## Ti3S [Cmcm], (010) slab, 9.2 Å thick film
WC results
density of states within about 0.2 eV of the Fermi energy: 1.088 states/eV per atom